DFT results

We ran r²SCAN on HSE06 geometries on a pair made of a fluorine-on-nitrogen substitution and a gallium vacancy (FN–VGa) in wurtzite GaN (space group P6_3mc) (charge +2, spin 3/2, about Cs symmetry, nucleus: Ga with 4 N at 1.93 to 1.95 Å, 1.94 Å from the atom with the most spin, mean of 2 alike) (remark: a state with opposed spins is lower; the ground state is unsure; the isotropic part lacks core polarization; in a test radical the isotropic part was over 25% off the all-electron value) and found that its isotropic ⁶⁹Ga hyperfine coupling a is -35.2 MHz and its axial ⁶⁹Ga hyperfine coupling b (A∥ = a + 2b) is -0.29 MHz.